Computed values

Compound  Space group  System  Theory  Electronic density of states near the Fermi level (within about 0.4 eV) [states/eV per atom]
RuIr₅Ta₂Ge₄  I4/mmm, no. 139  under biaxial strain of +0.8% in the (001) plane  r2SCAN+SOC  0.462